First-principles data

Crystal	System	Functional	Remark	Soft TO mode frequency for E ∥ a [1/cm]	Soft-mode frequency along the b axis [1/cm]	Soft-mode frequency (E ∥ c) [1/cm]	a-axis soft-mode contribution normalized to the a-axis ionic dielectric constant	Ratio of the soft-mode dielectric strength to the ionic permittivity along b	Soft-mode share of the c-axis lattice permittivity
oxygen-deficient Sc-doped rutile TiO₂ (2 Ti-site Sc and 1 O vacancy in 8 f.u.)	coherent epitaxial (101) film on RuO₂, most stable of the arrangements tested, P1 structure, in the ideal rutile frame	GGA-PBEsol	the same calculation in r2SCAN+rVV10 missed its lab check; r2SCAN+rVV10 missed a lab check of how strain shifts anatase's soft mode; undoped rutile TiO2 comes out much too soft	215	215	267	0.12	0.12	0.12
r-TiO₂ (rutile phase)	(101) film strained 25% of the way to the lattice of MoO2, space group P1, the ideal rutile cell's axes	GGA-PBEsol	the same calculation in r2SCAN+rVV10 missed its lab check; its symmetry isn't settled; r2SCAN+rVV10 missed a lab check of how strain shifts anatase's soft mode; undoped rutile TiO2 comes out much too soft	99	97	80	0.12	0.27	0.41
rock-salt MgO with 8 Sr for Mg in 16 formula units	one quasi-random cell, stress-free, space group P1, pseudocubic axes a ≤ b ≤ c	GGA-PBEsol	the same calculation in r2SCAN+rVV10 missed its lab check	216	168	309	0.12	0.10	0.07
oxygen-deficient Y-doped rutile TiO₂ (2 Ti-site Y and 1 O vacancy in 8 f.u.)	coherent (110) epitaxy on IrO₂, most stable of the configurations tested, Cm, axes in the ideal rutile setting with a ≤ b	r2SCAN+rVV10	this method missed its lab check; the rutile cell is partly reconstructed; functionals disagree on how polar it is; for one orientation of the dopants; the cell is polar, so this may be a frozen ferroelectric's response; r2SCAN+rVV10 missed a lab check of how strain shifts anatase's soft mode; undoped rutile TiO2 comes out much too soft	132	121	51	0.26	0.15	0.62
Ba-alloyed SrTiO₃ perovskite with 4 Ba on the Sr sublattice per 8 formula units	one quasi-random cell, (001) film at +1% biaxial strain, space group Ama2, pseudocubic axes a ≤ b	GGA-PBEsol	the same calculation in r2SCAN+rVV10 missed its lab check; for one orientation of the dopants; the cell is polar, so this may be a frozen ferroelectric's response; r2SCAN+rVV10 missed a lab check of how strain shifts anatase's soft mode; omits the quantum motion that keeps real SrTiO3 non-polar	140	140	82	0.22	0.22	0.77
perovskite-structured BaZrO₃	(001) film, -1% epitaxial strain, I4/mcm structure, pseudocubic cell with a ≤ b	GGA-PBEsol	the same calculation in r2SCAN+rVV10 missed its lab check; r2SCAN+rVV10 missed a lab check of how strain shifts anatase's soft mode	116	116	123	0.46	0.46	0.50
Hf-alloyed SrTiO₃ perovskite with 6 Hf on the Ti sublattice per 8 formula units	one special quasirandom structure, stress-free, space group P21, pseudo-cubic axes ordered a ≤ b ≤ c	GGA-PBEsol	the same calculation in r2SCAN+rVV10 missed its lab check; the cell is polar, so this may be a frozen ferroelectric's response; omits the quantum motion that keeps real SrTiO3 non-polar	100	182	126	0.13	0.31	0.17
rutile TiO2 with 1 Al for Ti and 1 Ta for Ti in 8 formula units	lowest arrangement found, (001) film at +2% biaxial strain, space group Cm, the ideal rutile cell's axes a ≤ b	LDA	the same calculation in r2SCAN+rVV10 missed its lab check; the cell is polar, so this may be a frozen ferroelectric's response; r2SCAN+rVV10 missed a lab check of how strain shifts anatase's soft mode; undoped rutile TiO2 comes out much too soft	78	78	120	0.22	0.22	0.22